{"formula": "high-temperature clinoenstatite (MgSiO3)", "sg": "C2/c", "case": "(010) surface, ending in half a plane of O over Mg, from the bulk band edges", "xc": "r2SCAN meta-GGA", "IP [eV]": 8.0}
{"formula": "CsSCN", "sg": "Pnma", "case": "(100) surface, ending in S over C (out of CsC), N, Cs (out of CsC) and S, from the bulk band edges", "xc": "r²SCAN+rVV10", "IP [eV]": 7.2}
{"formula": "C12H10O2PbS2", "sg": "No. 14", "case": "(101) surface plane, terminated by H over a half layer of H4C2O2, 2 C and H, from the bulk band edges", "xc": "r²SCAN+rVV10", "IP [eV]": 5.1}
{"formula": "SnHgAg2Te2Se2", "sg": "No. 5", "case": "(001) surface plane, terminated by a half layer of Hg over Te, from the bulk band edges", "xc": "r²SCAN+rVV10", "IP [eV]": 5.1}